Calculated properties

Calculations on the reaction Ru(EtCp)2* → Ru(cyclo[C(CHCH3)CHCHCHCH])(EtCp)* + H* on Ru(10-11) with RPBE//rev-vdW-DF2 (remark: this method puts whole depositions too far uphill) yield a ΔE of reaction with adsorbates at infinite separation of -1.60 eV. With rev-vdW-DF2//r2SCAN+rVV10, we obtain for the reaction MoO2Cl2 → MoOCl2* + O* at a full inhibitor layer of acetic acid (bound by AcOH → C2H3O* + O* + ½ H2; 3.9 per nm²) on clean (110) surface of molybdenum (1.54 nm² supercell) (remark: not checked against measurements) a ΔE, separated reactants → adsorbed products of -2.15 eV.